Simulation summary

compound	space group	theory	heat of formation [eV per atom]
AuGe(PO4)2	C2/m	r2SCAN meta-GGA	-1.8